Simulation summary

a-InGaZnO$_{4}$ at a low density of 5.24 g/cm³, Ga atom (bonded to 4 O; 3.76 Å from the defect) at an O vacancy holding one H (charge +1; as H on metal; the missing O was bonded to 1 In and 2 Zn; nearest metals Zn at 1.8 Å, In at 2.2 Å, Zn at 2.9 Å, Ga at 3.1 Å and Ga at 3.2 Å) by r2SCAN meta-GGA (remark: such values missed their lab check; a learned potential made the glass) → ⁷¹Ga NMR quadrupolar coupling parameter C_Q 17.5 MHz, quadrupolar asymmetry parameter η$_{Q}$ 0.74